Relaxed structures from a DFT study of In on P's site at the P core of the 30° Shockley partial in InP (F-43m)

They can include metastable forms and reference structures, such as a clean host or a free molecule. Learned potentials proposed many of the starting structures, and made any amorphous part.

The defect in the dipole's cell (In289P287), relaxed in r2SCAN:
576
Lattice="22.3452 -20.4671 0.9988 21.172 20.4671 -0.9253 0 0 16.707" pbc="T T T"
P 13.003 9.782 -0.388
In 29.908 10.643 -0.353
In 13 7.208 -0.317
In 27.552 7.219 -0.259
P 27.514 9.776 -0.265
In 15.432 10.627 -0.264
P 17.901 6.389 -0.214
P 25.146 6.374 -0.195
In 20.319 7.226 -0.185
P 20.284 9.78 -0.204
In 22.697 10.622 -0.207
P 15.463 13.188 -0.243
P 22.689 13.176 -0.171
In 17.887 14.039 -0.171
In 25.093 14.019 -0.216
P 22.819 2.969 -0.1
In 17.989 3.838 -0.144
In 25.224 3.819 -0.131
P 17.959 16.597 -0.08
P 25.104 16.57 -0.137
In 20.382 17.466 -0.064
In 15.867 0.441 0.036
In 22.943 0.416 0.034
P 13.53 -0.479 0.123
In 20.702 -2.983 0.178
In 27.998 -2.983 0.245
In 13.553 -3.034 0.275
P 30.528 -7.251 0.411
P 11.239 -4.078 0.439
P 32.971 -3.752 0.375
In 11.182 -6.59 0.455
In 32.945 -6.333 0.497
P 8.736 -7.282 0.599
In 6.33 -3.086 0.656
P 6.324 -0.539 0.679
In 35.411 -2.933 0.851
In 4.011 0.419 0.954
P 42.953 -0.443 1.093
In 40.558 0.421 1.164
P 4.227 2.958 1.22
P 35.613 -0.4 1.278
In 6.649 3.655 1.272
P 10.018 -0.688 1.486
In 35.918 3.884 1.515
P 6.932 6.252 1.488
P 35.966 6.436 1.553
P 33.515 3.125 1.687
In 9.37 7.138 1.675
In 31.145 7.289 1.697
P 31.13 9.836 1.719
In 11.786 10.652 1.685
P 11.936 2.948 1.773
P 14.256 6.387 1.789
P 28.763 6.387 1.824
P 16.66 9.79 1.834
In 26.316 10.632 1.83
In 14.344 3.831 1.861
In 28.828 3.826 1.888
P 21.532 6.381 1.91
In 16.679 7.233 1.867
In 23.943 7.227 1.894
P 23.909 9.784 1.879
In 19.079 10.636 1.885
P 19.094 13.193 1.919
P 26.308 13.19 1.859
In 21.508 14.046 1.929
P 31.261 -0.459 1.981
P 19.199 2.979 1.967
P 26.43 2.969 1.962
In 21.609 3.826 1.978
P 21.565 16.604 2.02
In 23.976 17.468 1.991
P 24.178 -0.442 2.118
In 12.238 0.428 2.111
In 19.35 0.429 2.143
In 26.578 0.414 2.077
P 16.949 -0.423 2.191
P 19.51 -17.486 2.297
In 21.912 -16.619 2.252
P 21.995 -14.062 2.339
In 21.994 -6.391 2.348
P 21.929 -3.836 2.27
In 17.102 -2.976 2.298
In 24.343 -2.992 2.28
In 33.504 0.658 2.332
In 17.195 -13.193 2.396
In 24.41 -13.212 2.351
P 24.441 -10.653 2.382
P 17.199 -10.638 2.422
In 19.607 -9.792 2.379
In 26.863 -9.809 2.435
P 26.855 -7.251 2.397
P 19.583 -7.237 2.359
In 14.752 -6.402 2.437
P 14.708 -3.844 2.394
P 29.232 -3.846 2.366
In 9.976 -3.124 2.413
In 31.651 -2.956 2.399
In 29.279 -6.403 2.474
In 7.832 0.358 2.467
P 31.722 -10.737 2.594
In 12.376 -9.821 2.556
P 12.358 -7.271 2.589
P 34.157 -7.236 2.612
In 7.534 -6.422 2.695
P 7.56 -3.863 2.728
In 36.591 -6.407 2.833
P 36.652 -3.847 2.921
In 39.099 -3.013 3.015
P 2.975 -0.44 3.1
P 39.363 -0.463 3.234
In 0.582 0.433 3.152
In 36.973 0.37 3.347
In 8.198 2.857 3.589
P 37.087 2.955 3.567
In 34.772 7.267 3.658
In 32.376 3.986 3.802
P 10.622 6.261 3.784
P 32.343 6.516 3.788
P 13.015 9.793 3.792
In 29.926 10.667 3.817
In 13.013 7.22 3.863
In 27.56 7.241 3.913
P 27.527 9.799 3.909
In 15.439 10.643 3.912
P 15.458 13.205 3.934
P 15.556 2.982 3.999
P 30.034 2.966 3.963
In 10.807 3.643 3.967
In 17.979 3.824 4.042
In 25.225 3.825 4.042
P 17.903 6.383 3.966
P 25.157 6.383 3.979
In 20.321 7.232 3.994
P 20.299 9.791 3.973
In 22.712 10.647 3.971
P 22.73 13.21 4.005
In 17.883 14.045 4.01
In 25.141 14.077 3.962
P 25.223 16.648 4.041
In 30.122 0.385 4.109
P 22.824 2.973 4.073
P 17.943 16.602 4.109
In 20.362 17.467 4.118
P 27.733 -0.454 4.203
P 20.586 -0.435 4.215
In 15.659 0.434 4.239
In 22.98 0.421 4.197
P 23.092 -17.476 4.345
P 13.214 -0.427 4.346
In 18.303 -16.629 4.394
In 25.501 -16.604 4.376
P 25.618 -14.051 4.446
In 20.79 -13.208 4.434
P 23.207 -7.243 4.443
In 18.378 -6.392 4.448
P 18.319 -3.838 4.378
P 25.564 -3.847 4.387
In 20.722 -2.987 4.352
In 27.984 -2.997 4.428
P 18.384 -14.066 4.471
In 28.049 -13.217 4.516
P 28.089 -10.652 4.528
P 20.81 -10.649 4.465
In 16.001 -9.798 4.52
In 23.224 -9.8 4.466
P 15.976 -7.246 4.508
In 25.627 -6.402 4.474
P 32.987 -3.735 4.548
In 13.475 -2.977 4.457
P 13.603 -10.656 4.611
In 30.521 -9.807 4.649
P 30.533 -7.232 4.581
In 11.117 -6.352 4.647
P 11.056 -3.759 4.645
In 32.952 -6.318 4.669
P 8.734 -7.244 4.772
In 6.458 -2.902 4.844
P 6.773 -0.293 4.884
In 35.453 -2.973 5.021
In 4.299 0.473 5.127
In 33.591 0.652 5.13
P 42.877 -0.441 5.283
In 40.485 0.427 5.366
P 35.836 -0.475 5.481
P 4.371 3.025 5.468
In 6.748 4.034 5.598
In 35.946 3.893 5.673
P 35.976 6.441 5.733
P 6.899 6.542 5.678
In 9.388 7.213 5.811
P 33.56 3.103 5.859
In 31.139 7.302 5.893
P 31.128 9.847 5.897
In 11.801 10.683 5.856
In 28.816 3.833 6.028
P 14.263 6.382 5.973
P 28.759 6.393 5.995
In 16.684 7.237 6.043
P 16.664 9.794 6.007
In 26.317 10.635 6.005
P 26.306 13.193 6.042
P 12.021 2.903 6.1
P 19.209 2.981 6.146
P 26.421 2.97 6.134
In 14.405 3.829 6.114
P 21.538 6.383 6.086
In 23.948 7.229 6.067
P 23.911 9.787 6.055
In 19.085 10.639 6.059
P 19.104 13.196 6.09
In 21.517 14.055 6.098
In 23.99 17.497 6.134
P 31.47 -0.384 6.183
In 21.618 3.827 6.154
P 21.582 16.613 6.181
P 16.972 -0.432 6.282
P 24.151 -0.445 6.309
In 19.369 0.43 6.276
In 26.541 0.416 6.277
In 21.894 -16.612 6.438
P 19.491 -17.481 6.476
P 21.994 -14.055 6.519
In 24.408 -13.194 6.536
P 19.583 -7.236 6.541
In 21.994 -6.393 6.528
P 14.711 -3.853 6.516
P 21.927 -3.838 6.454
P 29.26 -3.819 6.538
In 17.104 -2.985 6.452
In 24.34 -2.995 6.461
In 17.204 -13.19 6.572
P 17.204 -10.636 6.605
P 24.443 -10.638 6.56
In 19.611 -9.792 6.559
In 26.867 -9.797 6.611
P 26.866 -7.236 6.573
In 14.76 -6.408 6.591
In 29.292 -6.381 6.648
In 31.681 -2.908 6.574
In 12.155 0.394 6.575
In 12.376 -9.822 6.688
P 12.362 -7.272 6.674
P 31.737 -10.678 6.759
P 34.163 -7.213 6.788
In 7.527 -6.412 6.869
P 7.528 -3.853 6.938
In 9.935 -3.072 6.875
In 36.597 -6.399 7.023
P 36.645 -3.843 7.129
In 39.083 -2.993 7.204
P 3.004 -0.406 7.169
In 7.697 0.507 7.176
In 0.601 0.442 7.27
P 39.305 -0.441 7.456
In 36.913 0.451 7.602
P 8.084 3.019 7.605
P 9.942 -0.597 7.706
P 37.087 3.006 7.759
In 34.76 7.279 7.831
In 32.36 3.903 7.947
P 10.586 6.338 7.942
In 10.568 3.762 7.996
P 32.352 6.458 7.951
In 13.011 7.223 8.034
P 13.012 9.796 7.964
In 29.908 10.657 7.992
P 29.997 3 8.126
P 17.914 6.397 8.143
In 27.554 7.224 8.092
P 27.517 9.782 8.085
In 15.44 10.636 8.089
In 22.707 10.638 8.148
P 15.47 13.197 8.11
In 25.11 14.05 8.139
In 30.178 0.452 8.212
P 15.628 2.978 8.214
In 18.024 3.847 8.237
In 25.226 3.821 8.222
P 25.149 6.378 8.158
In 20.33 7.237 8.17
P 20.295 9.792 8.151
P 22.706 13.194 8.183
In 17.894 14.045 8.181
P 25.136 16.606 8.215
P 27.786 -0.437 8.348
P 22.822 2.969 8.255
P 17.965 16.602 8.272
In 20.387 17.471 8.286
P 20.542 -0.431 8.399
In 15.885 0.439 8.401
In 22.947 0.415 8.385
P 23.09 -17.47 8.521
In 25.496 -16.592 8.547
In 20.706 -2.983 8.528
P 13.55 -0.491 8.506
In 18.314 -16.618 8.583
P 25.614 -14.035 8.63
In 20.793 -13.203 8.616
P 20.818 -10.645 8.644
In 23.231 -9.794 8.649
P 23.216 -7.238 8.62
In 18.366 -6.389 8.626
P 18.299 -3.832 8.555
P 25.579 -3.838 8.562
In 13.561 -3.043 8.638
In 27.999 -2.981 8.597
P 18.388 -14.058 8.652
P 28.076 -10.594 8.738
In 15.986 -9.795 8.695
P 15.959 -7.238 8.685
In 25.635 -6.394 8.65
P 32.974 -3.739 8.728
In 28.022 -13.141 8.759
P 13.577 -10.631 8.782
In 30.522 -9.794 8.827
P 30.531 -7.222 8.76
In 11.178 -6.559 8.81
In 32.95 -6.317 8.848
P 11.229 -4.042 8.803
P 8.735 -7.264 8.937
In 6.35 -2.979 9.046
In 35.413 -2.926 9.203
P 6.398 -0.414 9.158
In 4.06 0.485 9.33
P 42.955 -0.438 9.444
In 40.559 0.425 9.516
P 35.61 -0.394 9.629
P 4.401 3.017 9.611
In 6.858 3.848 9.698
P 6.917 6.405 9.819
In 35.913 3.885 9.866
P 35.965 6.436 9.904
P 9.98 -0.628 9.951
P 33.511 3.128 10.039
In 9.36 7.214 10.001
In 31.146 7.287 10.044
In 11.798 10.675 10.034
P 11.903 2.927 10.118
P 14.253 6.385 10.141
P 31.13 9.834 10.06
In 14.317 3.829 10.232
In 28.829 3.825 10.24
P 28.764 6.386 10.174
In 16.679 7.23 10.219
In 23.945 7.227 10.248
P 16.658 9.788 10.187
P 23.909 9.783 10.233
In 19.078 10.635 10.237
In 26.315 10.63 10.182
P 26.307 13.187 10.211
P 31.26 -0.455 10.335
P 19.216 2.976 10.342
P 26.432 2.968 10.314
In 21.622 3.826 10.34
P 21.535 6.38 10.266
P 19.093 13.192 10.272
In 21.507 14.046 10.281
In 23.974 17.471 10.332
In 26.58 0.414 10.43
P 21.564 16.603 10.37
P 16.968 -0.432 10.548
P 24.18 -0.443 10.471
In 12.25 0.412 10.488
In 19.365 0.426 10.499
In 21.903 -16.614 10.622
P 21.932 -3.836 10.622
In 24.346 -2.994 10.634
P 19.504 -17.483 10.658
P 21.991 -14.056 10.701
In 17.195 -13.191 10.748
In 24.403 -13.197 10.722
P 24.438 -10.64 10.746
In 19.608 -9.791 10.731
P 19.585 -7.236 10.711
In 21.997 -6.391 10.701
P 14.722 -3.858 10.748
P 29.233 -3.837 10.721
In 17.113 -2.985 10.652
In 33.502 0.662 10.685
P 17.201 -10.637 10.773
In 26.851 -9.775 10.817
P 26.851 -7.224 10.765
In 14.76 -6.413 10.788
In 29.28 -6.393 10.83
In 9.963 -3.1 10.786
In 31.653 -2.95 10.754
P 31.728 -10.68 10.939
In 12.377 -9.826 10.9
P 12.363 -7.276 10.927
P 34.163 -7.218 10.964
In 7.534 -6.431 11.039
P 7.559 -3.878 11.08
In 7.825 0.438 11.101
In 36.597 -6.399 11.186
P 36.654 -3.84 11.273
In 39.099 -3.01 11.365
P 2.967 -0.436 11.429
In 0.577 0.437 11.503
P 39.357 -0.462 11.582
In 36.968 0.372 11.698
P 8.142 2.922 11.755
P 37.076 2.956 11.921
In 34.771 7.265 12.009
In 10.6 3.723 12.144
P 10.585 6.308 12.11
P 32.34 6.517 12.14
P 13.006 9.785 12.142
In 32.374 3.988 12.155
In 13.003 7.212 12.209
In 29.928 10.648 12.164
P 30.033 2.966 12.317
P 17.893 6.375 12.32
P 25.157 6.379 12.333
In 20.313 7.222 12.347
In 27.56 7.235 12.265
P 20.287 9.78 12.326
P 27.526 9.791 12.26
In 15.431 10.635 12.265
In 22.701 10.631 12.325
P 15.452 13.198 12.287
In 25.122 14.046 12.314
P 15.535 2.969 12.355
P 22.832 2.969 12.432
In 17.963 3.819 12.401
In 25.231 3.823 12.397
P 22.713 13.191 12.358
In 17.876 14.039 12.362
P 25.186 16.607 12.39
In 30.121 0.386 12.464
P 17.935 16.596 12.461
In 20.353 17.46 12.465
P 27.732 -0.454 12.558
P 20.594 -0.44 12.573
In 15.677 0.423 12.591
In 22.986 0.418 12.552
P 23.118 -17.472 12.694
In 18.288 -16.626 12.747
In 25.54 -16.61 12.704
P 18.325 -3.843 12.734
P 25.564 -3.842 12.749
In 20.726 -2.991 12.707
P 13.242 -0.446 12.698
P 18.378 -14.063 12.827
P 25.622 -14.053 12.807
In 20.784 -13.202 12.792
P 20.806 -10.643 12.823
In 23.22 -9.793 12.828
P 23.206 -7.237 12.802
In 18.38 -6.397 12.802
In 25.625 -6.396 12.845
In 13.487 -2.998 12.81
In 27.985 -2.996 12.785
In 28.048 -13.208 12.9
P 28.089 -10.646 12.901
In 16.001 -9.803 12.873
P 15.978 -7.252 12.863
P 30.532 -7.225 12.938
P 32.988 -3.733 12.903
P 13.602 -10.66 12.958
In 30.519 -9.797 13.009
In 11.123 -6.382 12.988
In 32.953 -6.316 13.024
P 11.073 -3.795 12.98
P 8.738 -7.269 13.111
In 6.428 -3.01 13.212
P 6.718 -0.45 13.27
In 35.453 -2.972 13.375
In 4.277 0.422 13.469
In 33.589 0.652 13.484
P 42.859 -0.448 13.622
In 40.473 0.426 13.714
P 35.835 -0.474 13.834
P 4.435 2.974 13.771
In 6.881 3.803 13.836
In 35.94 3.894 14.029
P 6.933 6.364 13.977
P 35.971 6.442 14.088
P 33.555 3.104 14.213
In 9.366 7.197 14.171
In 31.139 7.298 14.248
In 11.794 10.668 14.21
P 11.84 2.884 14.324
P 14.232 6.357 14.32
P 28.758 6.391 14.35
P 31.126 9.842 14.252
In 14.277 3.794 14.416
In 28.818 3.831 14.385
P 21.532 6.375 14.439
In 16.66 7.214 14.394
In 23.942 7.218 14.42
P 16.647 9.775 14.361
P 23.902 9.773 14.408
In 19.069 10.622 14.412
In 26.309 10.614 14.358
P 19.087 13.18 14.443
P 26.295 13.166 14.394
P 31.469 -0.386 14.538
P 19.205 2.974 14.494
P 26.424 2.969 14.491
In 21.614 3.821 14.506
In 21.501 14.037 14.451
P 21.557 16.594 14.533
In 23.965 17.462 14.483
P 16.978 -0.439 14.638
In 19.371 0.424 14.631
In 26.542 0.415 14.633
P 24.152 -0.443 14.668
P 19.482 -17.482 14.821
In 21.882 -16.611 14.769
P 21.927 -3.837 14.813
In 17.107 -2.99 14.806
In 24.338 -2.991 14.82
P 21.992 -14.055 14.871
In 17.198 -13.189 14.927
In 24.408 -13.195 14.888
P 24.443 -10.64 14.918
In 19.605 -9.79 14.916
P 26.868 -7.251 14.939
P 19.579 -7.235 14.9
In 14.76 -6.416 14.947
In 21.99 -6.391 14.886
P 14.716 -3.861 14.873
P 29.259 -3.824 14.896
In 31.68 -2.912 14.93
In 12.129 0.386 14.879
P 17.199 -10.635 14.962
In 12.377 -9.835 15.039
In 26.873 -9.815 14.988
P 12.364 -7.289 15.022
In 29.291 -6.388 15.01
P 31.728 -10.695 15.113
P 34.158 -7.225 15.141
In 7.53 -6.483 15.221
In 9.942 -3.154 15.198
P 7.539 -3.943 15.282
In 36.592 -6.406 15.376
P 36.642 -3.849 15.482
P 2.961 -0.445 15.5
In 7.704 0.414 15.477
In 39.079 -2.997 15.557
In 0.573 0.429 15.61
P 39.303 -0.445 15.81
P 9.96 -0.68 15.967
In 36.911 0.449 15.957
P 8.08 2.924 15.955
P 37.086 3.005 16.112
In 34.758 7.28 16.189
In 32.361 3.904 16.305
P 10.576 6.308 16.291
P 32.35 6.458 16.309
In 10.564 3.732 16.357
P 15.581 2.975 16.51
P 29.997 2.999 16.483
In 30.178 0.451 16.567
P 27.786 -0.438 16.704
P 23.076 -17.482 16.838
In 25.48 -16.614 16.808
P 20.539 -0.431 16.757
In 18.314 -16.62 16.934
P 18.295 -3.831 16.914
P 25.578 -3.84 16.918
P 18.385 -14.06 17.005
P 25.625 -14.065 16.968
In 20.79 -13.205 16.967
P 20.814 -10.646 16.997
In 23.226 -9.796 17.003
P 15.954 -7.237 17.045
P 23.214 -7.24 16.976
In 18.361 -6.387 16.983
In 25.633 -6.396 17.006
In 28.074 -13.277 17.084
P 28.096 -10.699 17.083
P 13.573 -10.631 17.142
In 15.982 -9.794 17.053
In 30.519 -9.829 17.192
